Computed values

Mg₃Zn₅Mo₈O₃₁(O₂) in No. 6; HSE06; calculated E_gap with SO coupling: 4.58 eV
GaNbSi₂₂O₄₈ in No. 1; HSE06; calculated E_gap with SO coupling: 5.74 eV